Task: estimate the r²SCAN result for HfTi5N5 in Cm.
Answer: volume 10.7 Å³ per atom